- beta-Ga2O3 (C2/m), F on O's site: a hydrogen-like model (on r2SCAN's band mass) (remark: a hydrogen-like estimate) defect's deepest level by HSE06, from the nearer band edge 0.03 eV, dopant donor level below the conduction-band bottom, by HSE06 0.03 eV
- cubic Sr₂FeH₆ (Fm3̄m), La substituting for Sr: the study of a defect in HSE06 (on r2SCAN's structures) defect's deepest level by HSE06, from the nearer band edge 0.42 eV, donor level below the conduction-band bottom, by HSE06 0.42 eV